Relaxed structures from a DFT study of gaseous TaCl4(Me-amd); name: tetrachloro(N,N'-dimethylacetamidinato)tantalum

They can include metastable forms and fragments. An ion may have rearranged or come apart. Learned potentials proposed many of the starting structures.

The neutral form of TaCl4(Me-amd) (4 C, 4 Cl, 9 H, 2 N and 1 Ta atoms, singlet), relaxed in ωB97X-D3(BJ):
20
pbc="F F F"
Ta 0.598 0.292 1.891
Cl 0.259 2.284 3.017
Cl 2.609 1.122 1.013
Cl -1.425 -0.55 2.709
Cl 1.764 -1.316 3.073
C -1.253 2.122 -0.212
N -0.446 0.988 0.181
C -0.213 -0.096 -0.546
C -0.622 -0.313 -1.968
N 0.465 -0.964 0.193
C 1.077 -2.185 -0.276
H -0.942 2.519 -1.192
H -2.324 1.86 -0.251
H -1.123 2.916 0.533
H -1.19 -1.252 -2.054
H 0.276 -0.403 -2.599
H -1.238 0.513 -2.34
H 2.116 -2.002 -0.598
H 0.514 -2.62 -1.117
H 1.098 -2.915 0.543

The cation of TaCl4(Me-amd) (4 C, 4 Cl, 9 H, 2 N and 1 Ta atoms, charge +1, doublet), relaxed in ωB97X-D3(BJ):
20
pbc="F F F"
Ta 0.697 0.335 2.006
Cl -0.315 1.696 3.48
Cl 1.846 2.008 0.916
Cl -0.701 -1.46 2.373
Cl 2.519 -0.626 2.903
C 1.797 -1.581 -0.603
N 0.864 -0.647 -0.034
C -0.201 -0.106 -0.62
C -0.705 -0.317 -2.008
N -0.758 0.686 0.304
C -1.944 1.479 0.137
H 1.554 -1.863 -1.635
H 2.801 -1.128 -0.557
H 1.815 -2.475 0.042
H -0.814 0.651 -2.52
H -1.693 -0.804 -1.975
H -0.027 -0.945 -2.595
H -2.647 1.217 0.946
H -2.419 1.341 -0.842
H -1.668 2.538 0.282

The anion of TaCl4(Me-amd) (4 C, 4 Cl, 9 H, 2 N and 1 Ta atoms, charge -1, doublet), relaxed in ωB97X-D3(BJ):
20
pbc="F F F"
Ta 0.595 0.287 1.934
Cl 0.204 2.37 3.015
Cl 2.694 1.128 1.017
Cl -1.52 -0.568 2.782
Cl 1.776 -1.425 3.085
C -1.25 2.109 -0.217
N -0.434 0.994 0.183
C -0.205 -0.093 -0.534
C -0.61 -0.312 -1.967
N 0.459 -0.971 0.202
C 1.076 -2.168 -0.299
H -0.974 2.495 -1.215
H -2.326 1.852 -0.223
H -1.107 2.921 0.509
H -1.195 -1.24 -2.061
H 0.285 -0.409 -2.602
H -1.216 0.523 -2.342
H 2.086 -1.962 -0.699
H 0.475 -2.645 -1.094
H 1.187 -2.886 0.526

The neutral form of TaCl3(Me-amd) (4 C, 3 Cl, 9 H, 2 N and 1 Ta atoms, doublet), relaxed in ωB97X-D3(BJ):
19
pbc="F F F"
Ta 0.935 0.852 1.686
Cl 0.724 3.118 1.273
Cl 0.149 -0.486 3.401
Cl 3.174 0.92 2.402
C -2.344 0.734 0.606
N -0.927 0.476 0.546
C -0.268 -0.172 -0.369
C -0.795 -0.824 -1.61
N 1.062 -0.195 -0.049
C 2.082 -0.841 -0.849
H -2.516 1.821 0.645
H -2.893 0.324 -0.255
H -2.757 0.294 1.527
H -1.878 -0.701 -1.718
H -0.556 -1.898 -1.587
H -0.294 -0.393 -2.49
H 2.155 -0.398 -1.856
H 1.896 -1.924 -0.953
H 3.049 -0.708 -0.347

The cation of TaCl3(Me-amd) (4 C, 3 Cl, 9 H, 2 N and 1 Ta atoms, charge +1, singlet), relaxed in ωB97X-D3(BJ):
19
pbc="F F F"
Ta 1.643 -1.015 0.727
Cl 2.557 -2.486 -0.726
Cl 1.125 -2.443 2.392
Cl 3.297 0.316 1.381
C -0.97 0.352 2.256
N -0.094 0.057 1.129
C -0.358 0.31 -0.152
C -1.559 0.992 -0.701
N 0.653 -0.174 -0.886
C 0.691 -0.174 -2.343
H -1.93 -0.177 2.163
H -1.15 1.435 2.332
H -0.479 0.021 3.179
H -1.246 1.925 -1.196
H -2.026 0.356 -1.469
H -2.291 1.225 0.08
H -0.059 -0.863 -2.76
H 1.685 -0.497 -2.674
H 0.511 0.84 -2.731

The anion of TaCl3(Me-amd) (4 C, 3 Cl, 9 H, 2 N and 1 Ta atoms, charge -1, singlet), relaxed in ωB97X-D3(BJ):
19
pbc="F F F"
Ta 1.565 -0.996 0.715
Cl 3.571 0.315 0.734
Cl -0.384 -2.438 0.773
Cl 2.826 -2.814 1.627
C -0.533 1.102 2.119
N 0.308 0.696 1.02
C -0.173 0.49 -0.209
C -1.632 0.545 -0.577
N 0.785 -0.006 -0.999
C 0.52 -0.448 -2.345
H -1.343 0.377 2.325
H -0.988 2.096 1.942
H 0.09 1.17 3.023
H -1.763 0.777 -1.643
H -2.079 -0.444 -0.376
H -2.165 1.298 0.019
H -0.238 -1.254 -2.387
H 1.453 -0.849 -2.767
H 0.182 0.384 -2.992
